We ran PBE on Ba on the Rb site (17-fold site) in Rb4Au7Sn2 in #166 (1 in 8) and found that its energy of substitution is -0.57 eV.